formula & symmetry & system & theory & remark & result \\
\hline
ScIn₂N₃ & Cmc2₁ & - & DFT-PBEsol & - & bulk modulus B_0 140 GPa \\
B2NP & P-4m2 & at 6 GPa & DFT-r2SCAN & - & calculated E_g 1.44 eV \\
Hf2RuN3 & I4/mmm & - & SevenNet-l3i5 (machine-learned potential) & - & C44 24.46 GPa; VRH Poisson's ratio 0.408 \\
Ni₈AgAu & P2/m & - & BEEF-vdW & - & net spin moment 0.49 μB per atom \\
ordered Sn₀.₄Si₀.₆ & Imm2 & at 6 GPa & LDA+SOC & - & mean density of states in a window of roughly ±0.2 eV centred on E_F 0.081 states/eV per atom \\
Ga₄N₃Sb & Pm & - & MS2 & doubtful: it includes the strain energy of another functional's geometry & E_f -0.10 eV atom⁻¹ \\
diamond-structure Pb & Fd-3m & - & DFT-HSE06 & - & mean density of states in a window of roughly ±0.4 eV centred on E_F 0.230 states/eV per atom; highest Γ-point phonon frequency of the simulation cell 114.9 1/cm \\
MgHgZn₂S₄ & P3m1 & - & PET-OMat-S (machine-learned potential) & - & V/N 22.5 Å3/atom \\
Ag₂CdGeSeSTe₂ & Cm & - & DFT-PBEsol & - & V/N 27.4 Å3/atom \\
ordered Sn₀.₃₇₅Ge₀.₆₂₅ & R3m & - & DFT-r2SCAN & without LO-TO splitting & top zone-centre optical mode 269 1/cm \\
WNbSi₄ & P4/nmm & - & DFT-r2SCAN & - & ρ_ab (phonon-limited, 300 K) 13.05 micro-ohm cm; phonon-limited resistivity along the c axis at room temperature 64.47 micro-ohm cm; electron-phonon coupling constant λ 0.214; electronic mean free path ℓ at room temperature 13.81 nm \\
KNaAg₂C₄N₄ & P2/m & - & DFT-PBEsol & - & average high-frequency dielectric constant 2.750; orientationally averaged refractive index in the long-wavelength limit 1.658 \\
Zn₅CdS₄Te₂ & Cm & - & PBEsol+D3(BJ) & doubtful: it includes the strain energy of another functional's geometry & E_f -0.59 eV atom⁻¹ \\
rhombohedral Se & R3̄ & at 6 GPa & PET-MAD-S 1.6+D3(BJ) (machine-learned potential) & - & frequency of the lowest Γ-point optical mode (negative values denote imaginary frequencies) 91.87 1/cm \\
BP & P6̄m2 & uniaxial strain ∥ [11̄00]: -3%, transverse dimensions constant & rVV10 & - & strain-induced change in total energy 19.22 meV per atom; uniaxial stress (tension positive) -12.59 GPa \\
B₃As₂Sb & I4̄m2 & at 5 GPa & rMS-RPBEl & - & V/N 14.8 Å3/atom \\
MoIr₂Zn & P4/mmm & - & PET-OMat-S (machine-learned potential) & - & C44 135.3 GPa; VRH Poisson's ratio 0.285; longitudinal acoustic velocity (polycrystalline average) 5.031 km s⁻¹; transverse wave speed c_T in a polycrystalline solid 2.757 km s⁻¹; Θ_D (elastic) 374.6 K \\
Pt₃Pd₆TlCd₂ & C2/m & - & HSE12s & - & V/N 16.1 Å3/atom \\
Ba₂ZnCu & P4/mmm & - & DFT-PBEsol & - & mean density of states in a window of roughly ±0.2 eV centred on E_F 1.089 states/eV per atom; shear modulus (VRH average) 14.80 GPa; E_Hill 37.25 GPa; C11 45.05 GPa; C12 15.50 GPa; C13 16.88 GPa \\
LaRhAl₅ & P4/mmm & - & PET-OMAD-S (machine-learned potential) & - & frequency of the lowest Γ-point optical mode (negative values denote imaginary frequencies) 122.9 1/cm \\
Sr2AlTaO6 & Fm-3m & on the lattice of Ba2AlTaO6 & DFT-PBEsol & - & calculated lowest direct bandgap 3.576 eV \\
K₂HgGeSe₄ & I4̄2m & - & AM05 & - & E_f -0.78 eV atom⁻¹ \\
K₂NaLiZn₂Se₄ & C222 & - & TASK & - & calculated E_g 3.14 eV \\
Ti2RuAgAl2 & P-6m2 & - & DFT-PBEsol & - & bulk modulus B_0 148 GPa \\
In₂Ga₃P₂Sb₃ & R3m & - & HISS+SOC & - & calculated lowest direct bandgap 0.154 eV \\
Sc₂AuIn & P4/mmm & at 2 GPa & DFT-HSE06 & doubtful & average Fermi velocity 6.171 10⁵ m/s \\
Ti₂MnVPt₄ & Cmmm & - & PBEsol+SOC & doubtful & net spin moment 0.29 μB per atom \\
L12 Pd3Sn & Pm-3m & -0.75% biaxial strain in the (111) plane & DFT-HSE06 & - & strain-induced change in total energy 0.981 meV per atom; mean in-plane stress (negative in compression) -1.497 GPa \\
GaAl2P2Sb & I-4m2 & -2.4% uniaxial strain along [001] & DFT-r2SCAN & - & V/N 23.0 Å3/atom \\
Sr₂PbSe₃ & P3̄m1 & - & DFT-r2SCAN & - & cell length a 4.421 Å; c 10.84 Å; mass density 5.606 g/cm³; average nearest-neighbor distance 3.125 Å \\
AgHg₂InS₄ & Cm & - & HISS+SOC & - & directionally averaged hole effective mass (harmonic mean) 0.401 m₀ \\
GaSbSe₄ & P4̄2c & - & DFT (LDA) & doubtful: it relaxed to a cell whose proportions differ from the given one's by over 8% & V/N 30.1 Å3/atom \\